Computed values

[DD-RSH-CAM with spin-orbit coupling] LiBTeO5 [Cc, no. 9]: theoretical energy band gap = 6.1 eV
[r2SCAN+rVV10] Hg2Al4SnSiAs8 [C2]: bulk modulus B0 = 71 GPa
[r2SCAN+rVV10] KIrTe2 [R-3m, no. 166]: magnetic moment per atom = 0.0 μB/atom
[RPBE against the same mixture relaxed again] ErCo3Si2 [Imma, no. 74], compare: mixture: RPBE formation energy with respect to the mixture of competing phases = -26 meV/atom
[r²SCAN] CsRbHf4Zr4N10 [P-3m1, no. 164]: mass per unit volume = 6.53 g/cm3, formation energy ΔEcp relative to the most competing phases = 22 meV/atom, atomisation energy per atom = 6.56 eV per atom, density of states at the Fermi energy = 0.18 per eV per atom
[r²SCAN] Li17MnN6 [Immm, no. 71]: ΔHf = -0.4 eV per atom
[r²SCAN] MoB2O6 [Pnma], (011) surface: surface energy σ = 0.3 J/m²
[HSE] Cu2CdSiTe2Se2 [Fmm2, no. 42]: theoretical energy band gap = 1.2 eV
[r²SCAN] Li2La8Si6O24(O2) [P-3]: self-trapping energy EST of a hole = 1.36 eV, self-trapped hole (STH) level above Ev = 2.81 eV
[r²SCAN] MgAlO(BO3) [Pnma]: theoretical energy band gap = 5.4 eV
[r2SCAN+U+rVV10] Cu3O4 [Cmmm]: max. atomic moment = 0.33 Bohr magnetons, saturation magnetic polarisation Js = 0.14 T, absolute DOS spin polarization at EF = 100 %, energy by which FM order is favored over the best competing order = 6 meV per magnetic atom
[the study of adsorption in the RPA (on RPBE's orbitals and structures)] Ca2PdAu(110) surface [P4/mmm, no. 123], sites: 2: ΔE_RPA (top − best non-top site) for H adsorption = 0.18 eV